First-principles data

Within rev-vdW-DF2, SiH4 on the (321) surface of molybdenum precovered with 7.2 chlorine atoms per nm² (1.11 nm² cell) (remark: this method missed its lab check on clean surfaces; an adsorbed state may be short-lived; it may split as it lands) is found to have a binding energy to the surface (negative if bound) of -0.90 eV.
Within optB88-vdW//rev-vdW-DF2, CH3CHCHN(CH3)CH3 adspecies on the Al termination of Ni2Al3(10-11) (remark: the same calculation in rev-vdW-DF2 missed its lab check) is found to have a binding energy to the surface (negative if bound) of -2.30 eV and a ΔE_form with CH4, NH3 and H2 gases as the energy reference of 2.66 eV.
Within r²SCAN+rVV10, Ta(NtBu)(NEt2)3 adsorbed on Ge(100)-(2×1), with one OH and one H on each dimer, and every OH on the same side of the row (coverage 0.39 per nm², intact) (remark: not checked against measurements; at best metastable, as a reacted form is lower in r2SCAN+rVV10) is found to have a ΔE_ads (negative means binding) of -1.11 eV.
Within r²SCAN+rVV10//rev-vdW-DF2, H2O on the (111) surface of rhodium precovered with 11.9 fluorine atoms per nm² (1.01 nm² cell) (remark: the same calculation in rev-vdW-DF2 missed its lab check on clean surfaces; the slab's lower magnetic state isn't used) is found to have a binding energy to the surface (negative if bound) of -1.69 eV and a ΔE_ads relative to the clean surface (positive = weaker adsorption) of -1.05 eV.
Within r²SCAN+rVV10//rev-vdW-DF2, adsorbed N2O on Ru(0001) with preadsorbed PF3 at 2.9 per nm² (1.02 nm² cell) (remark: the same calculation in rev-vdW-DF2 missed its lab check on clean surfaces) is found to have a binding energy to the surface (negative if bound) of -1.43 eV.
Within rev-vdW-DF2, Ir(MeCp)(chd) adsorbed on Ir(211) precovered with 7.7 O per nm² (1.82 nm² cell, chd: 1,3-cyclohexadiene) (remark: this method missed its lab check on clean surfaces; an adsorbate's ring lies on the surface, and has nearly left its metal; an adsorbed state may be short-lived) is found to have a binding energy to the surface (negative if bound) of -2.33 eV.
octafluorocyclobutane adsorbed on α-cristobalite SiO2(101) with 4.9 F per nm² (coverage 0.61 per nm², intact) was studied in RPBE-D3//r²SCAN+rVV10 (remark: not checked against measurements), where its ΔE_ads (negative means binding) equals -0.21 eV.
Within rev-vdW-DF2, Al(CH3)2Cl on Al/Ni-terminated NiAl(110) with 1.2 iPr-amd nm⁻² preadsorbed (1.64 nm² cell, iPr-amd: N,N'-diisopropylacetamidinate) (remark: this method missed its lab check on clean surfaces) is found to have a binding energy to the surface (negative if bound) of -0.91 eV.
SiH2I2 adsorbed on Si-terminated MnP-type RhSi(011) (axes b < a < c) precovered with 4.4 PF3 per nm² (1.58 nm² cell) was studied in rev-vdW-DF2 (remark: this method missed its lab check on clean surfaces), where its binding energy to the surface (negative if bound) equals -0.36 eV.